Computed values

With LAK on r2SCAN geometries, we obtain for an O atom (bonded to 2 In and 1 Zn; 3.85 Å from the defect) at interstitial H (charge -1; as H on metal; nearest metals In at 1.8 Å, Ga at 2.7 Å, Zn at 2.8 Å, Ga at 3.1 Å and In at 3.3 Å) in amorphous InGaZnO4 of low density (4.75 g/cm³) (remark: such values missed their lab check; a learned potential made the glass; usually not the lowest form at this charge) a C_Q(¹⁷O) of 4.93 MHz.